With DD-r2SCAN, we obtain for technetium at the gallium position in CuAu-type In0.5Ga0.5As (net spin 1 μB at charge +1 and 0 μB at charge 0) (remark: such barriers missed their lab check, and real ones can be far lower) a classical electron capture barrier at charge +1 from the configuration coordinate diagram of 0.20 eV, a Marcus barrier for electron capture in charge state +1 of 0.22 eV, a classical hole-capture energy barrier from the crossing of the configuration-coordinate curves, initial charge 0 of 0.28 eV and a Marcus barrier height for hole trapping at the defect with charge 0 of 0.25 eV.
With rev-vdW-DF2, we obtain for the ring-opening step cyclo[CCHCHCHCH]* → CHCHCHCCH* on the Al-terminated RuAl(100) surface a breaking C–C bond length in the transition state of 2.43 angstrom, an absolute value of the transition-state imaginary frequency, frozen slab of 320 cm^-1, a total net Bader charge of the adsorbed species in the TS geometry of -2.03 e and an E_ZPE(TS) − E_ZPE(IS) of -0.11 eV.
Calculations on Mo(NH2)F3_ads → MoF3_ads + NH2_ads on Mo2N(001) (β phase, Mo/N surface termination) with RPBE//rev-vdW-DF2 (remark: this method puts whole depositions too far uphill) yield a reaction energy for separately adsorbed reactants and products of 0.63 eV.
With ωB97M-V//ωB97X-D3(BJ), we obtain for the gas-phase electron-impact dissociative ionization e + Co(CO)(NO) → Co(NO)⁺ + CO + 2e (remark: not checked against measurements; unsure, as CCSD(T) disagrees; spin-contaminated) an E_th (thermochemical, 0 K) of 8.73 eV.